Task: estimate the DFT-HSE06 result for ZnTe (110) grown on InGaSb2 (100) [zincblende (110)], fit 2 (remark: not checked against measurements).
Answer: valence offset (film less substrate) -0.89 eV and conduction offset (film less substrate) 1.04 eV

Task: estimate the r2SCAN+rVV10 with HSE06 band edges result for Al5C3N (0001) grown on RbTmS2 (0001) (remark: 4f levels left out).
Answer: valence offset (film less substrate) -2.25 eV and conduction offset (film less substrate) -3.13 eV

Q: What does r2SCAN+rVV10 give for ZnSnAs2 (110) grown on cubic CdS (110) (remark: not checked against measurements)?
A: The valence offset (film less substrate) is 1.28 eV and the conduction offset (film less substrate) is 0.04 eV.

Task: estimate the r2SCAN+rVV10 with HSE06 band edges result for Amm2 BaTiO3(100) on I4/mmm Ca4Sb2O(001).
Answer: valence offset (film less substrate) -4.05 eV and conduction offset (film less substrate) -1.90 eV

Task: estimate the r2SCAN+rVV10 with HSE06 band edges result for InAs (100) grown on Sr4As2O (110).
Answer: valence offset (film less substrate) 0.31 eV and conduction offset (film less substrate) -1.14 eV

Q: What does r2SCAN+rVV10 with HSE06 band edges give for MnTiO3 (01-12) grown on ZnO (11-20)?
A: The valence offset (film less substrate) is 0.99 eV and the conduction offset (film less substrate) is 1.82 eV.

Task: estimate the DFT-HSE06 result for AlInAs2 (112) [zincblende (110)] grown on AlGaAs2 (112) [zincblende (110)], fit 2 (remark: not checked against measurements).
Answer: valence offset (film less substrate) 0.15 eV and conduction offset (film less substrate) -0.21 eV

As measured, the interface of AlP with GaP (zincblende) has a valence band offset of 0.55 eV (GaP's edge is the higher).
Task: estimate the DFT-HSE06 result for GaP (111)B grown on AlP (111)A, fit 3 (remark: not checked against measurements).
Answer: valence offset (film less substrate) 0.60 eV and conduction offset (film less substrate) 0.56 eV